Calculated properties

Within r2SCAN ΔSCF on r2SCAN+rVV10 geometries, a surface Ru atom (bonded to H, 6 Al and 4 Ru, and to C and Ru of the adsorbate; 0.2 Å above the adsorbate-free surface's top heavy atom) beside intact adsorbed (2,4-dimethylpentadienyl)(ethylcyclopentadienyl)ruthenium on clean RuAl(110) surface (adsorbate coverage of 1.00 per nm²) (remark: its lab check passed, but had no case like this; partly dissociated, with a bond stretched by over 18%; its calibration, in a metal, may not carry over) is found to have a core-level Ru 3d5/2 binding energy (from the Fermi level, calibrated to one measured line) of 279.14 eV. Within RPBE ΔSCF on r2SCAN+rVV10 geometries, a surface Ru atom (bonded to 9 Ru, and to Ru of the adsorbate; 1.2 Å below the adsorbate-free surface's top heavy atom) beside reacted (benzene)(1,3-cyclohexadiene)ruthenium (split into C6H8Ru (on O and Ru) and C6H6 (with no bond to the surface)) on Ru(0001), with a quarter layer of O in hcp hollows (2×2) (coverage 0.99 per nm²) (remark: its lab check passed, but had no case like this; other products may be lower) is found to have a core-level Ru 3d5/2 binding energy (from the Fermi level, calibrated to one measured line) of 279.71 eV and a core-level Ru 3d5/2 binding-energy shift (relative to the substrate's own line) of -0.28 eV.